First-principles data

With r²SCAN, we obtain for V2ReSi (Ama2) an occupation n_3d per V atom of 4.0, a vanadium 3d band centre (filled states only, Fermi level at zero) of -2.20 eV, an occupation n_5d per Re atom of 6.1, a rhenium 5d band centre (filled states only, Fermi level at zero) of -3.38 eV, an occupation n_3p per Si atom of 3.1 and a silicon 3p band centre (filled states only, Fermi level at zero) of -4.45 eV.
Calculations on monoclinic VCeF6 (C2/m) with r2SCAN+U yield an occupation n_2p per F atom of 5.5 and an occupied F 2p band centre relative to the VBM of -5.56 eV.
With r²SCAN, we obtain for orthorhombic NbTiSi (Pnma) an occupation n_3d per Ti atom of 2.9, a titanium 3d band centre (filled states only, Fermi level at zero) of -1.37 eV, an occupation n_4d per Nb atom of 4.4, a niobium 4d band centre (filled states only, Fermi level at zero) of -1.94 eV, an occupation n_3p per Si atom of 3.0 and a silicon 3p band centre (filled states only, Fermi level at zero) of -2.90 eV.
Calculations on tetragonal Ca11C2N10 (P42/mnm) with r²SCAN yield an occupation n_2p per C atom of 2.0, an occupied C 2p band centre relative to the VBM of -7.19 eV, an occupation n_2p per N atom of 4.6 and an occupied N 2p band centre relative to the VBM of -2.14 eV.
With r²SCAN, we obtain for monoclinic LaCH (C2/m) an occupation n_5d per La atom of 1.8, a lanthanum 5d band centre (filled states only, Fermi level at zero) of -3.13 eV, an occupation n_4f per La atom of 0.2, a lanthanum 4f band centre (filled states only, Fermi level at zero) of -2.75 eV, an occupation n_2p per C atom of 3.0 and a carbon 2p band centre (filled states only, Fermi level at zero) of -4.39 eV.
With r²SCAN, we obtain for orthorhombic Rh5RuY6 (Cmmm) an occupation n_4d per Y atom of 2.0, an yttrium 4d band centre (filled states only, Fermi level at zero) of -2.37 eV, an occupation n_4d per Ru atom of 7.5, a ruthenium 4d band centre (filled states only, Fermi level at zero) of -1.67 eV, an occupation n_4d per Rh atom of 8.4 and a rhodium 4d band centre (filled states only, Fermi level at zero) of -2.39 eV.
Calculations on orthorhombic Ga2FeTeO8 (Cmmm) with r2SCAN+U yield an occupation n_3d per Fe atom of 5.6, an iron 3d band centre (filled states only, Fermi level at zero) of -5.71 eV, an occupation n_4s per Ga atom of 0.5, a gallium 4s band centre (filled states only, Fermi level at zero) of -6.18 eV, an occupation n_4p per Ga atom of 0.7 and a gallium 4p band centre (filled states only, Fermi level at zero) of -4.12 eV.
Calculations on CaPt2Ga5 (Immm) with r²SCAN yield an occupation n_5d per Pt atom of 9.0, a platinum 5d band centre (filled states only, Fermi level at zero) of -4.07 eV, an occupation n_4s per Ga atom of 1.1, a gallium 4s band centre (filled states only, Fermi level at zero) of -6.70 eV, an occupation n_4p per Ga atom of 2.2 and a gallium 4p band centre (filled states only, Fermi level at zero) of -3.95 eV.
With r²SCAN, we obtain for monoclinic InTi4Sb (C2/m) an occupation n_5s per Sb atom of 1.5, an antimony 5s band centre (filled states only, Fermi level at zero) of -10.51 eV, an occupation n_5p per Sb atom of 3.7 and an antimony 5p band centre (filled states only, Fermi level at zero) of -3.99 eV.
With r²SCAN, we obtain for tetragonal ZnFeTi (I4mm) an occupation n_3d per Ti atom of 3.1, a titanium 3d band centre (filled states only, Fermi level at zero) of -1.74 eV, an occupation n_3d per Fe atom of 6.9, an iron 3d band centre (filled states only, Fermi level at zero) of -2.29 eV, an occupation n_3d per Zn atom of 9.9 and a zinc 3d band centre (filled states only, Fermi level at zero) of -7.32 eV.
Calculations on tetragonal ScCs2Br5 (I4mm) with r2SCAN+rVV10 yield an occupation n_5p per Cs atom of 6.0, an occupied Cs 5p band centre relative to the VBM of -6.62 eV, an occupation n_3d per Sc atom of 1.6, an occupation n_4p per Br atom of 5.5 and an occupied Br 4p band centre relative to the VBM of -1.20 eV.
Calculations on orthorhombic GaZn2PdBa (Imm2) with r²SCAN yield an occupation n_5p per Ba atom of 6.0, a barium 5p band centre (filled states only, Fermi level at zero) of -13.48 eV, an occupation n_4d per Pd atom of 9.5, a palladium 4d band centre (filled states only, Fermi level at zero) of -2.93 eV, an occupation n_3d per Zn atom of 10 and a zinc 3d band centre (filled states only, Fermi level at zero) of -7.30 eV.